DFT results

At the r2SCAN meta-GGA level, the (100) facet of MnP-type chromium arsenide (slab thickness = 5.6 Å) (remark: doubtful: the cells may differ in a second way, such as a distortion that only some of them made, so their differences needn't come from the stated change) shows a DOS near EF (about ±0.2 eV) of 0.488 states/eV per atom, a DOS spin polarization near EF of 95.37 % and a largest local spin magnetic moment μ_spin of 3.377 μ_B.
According to RPBE, the (10-10) surface of α-Zr [P63/mmc] (8.3 Å film) has a DOS near EF (about ±0.2 eV) of 1.678 states/eV per atom.
According to RPBE, a (001) film of AuGa intermetallic (ca. 13 Å thick, outermost gallium exchanged for aluminum) has a DOS near EF (about ±0.2 eV) of 0.338 states/eV per atom.
At the GGA-PBE level, the (111) facet of LiAu3 intermetallic [Pm-3m, cubic] (slab thickness = 9.2 Å) (remark: doubtful) shows a DOS near EF (about ±0.2 eV) of 0.303 states/eV per atom.
At the PBE+D3(BJ) level, platinum telluride (Pt3Te2) [I4/mmm, tetragonal] shows a DOS near EF (about ±0.2 eV) of 0.408 states/eV per atom, an isotropic shear modulus μ (Hill approximation) of 19.35 GPa, an aggregate Young's modulus Y (VRH) of 53.30 GPa, an elastic modulus C11 of 152.2 GPa, an elastic modulus C12 of 112.4 GPa and an elastic modulus C13 of 30.06 GPa.
According to vdW-DF, 1T-chromium ditelluride has a DOS near EF (about ±0.2 eV) of 0.485 states/eV per atom, a ⟨vF⟩ of 5.441 10⁵ m/s, a DOS spin polarization near EF of 43.41 % and a largest local spin magnetic moment μ_spin of 2.731 μ_B.
According to r2SCAN meta-GGA, the (100) facet of NiCu2 intermetallic [Immm, orthorhombic] (slab thickness = 5.0 Å) (remark: doubtful) has a DOS near EF (about ±0.2 eV) of 0.704 states/eV per atom.
At the DFT-LDA level, the (110) facet of CoPtGeSi [P4mm, tetragonal] (slab thickness = 7.0 Å) shows a DOS near EF (about ±0.2 eV) of 0.657 states/eV per atom.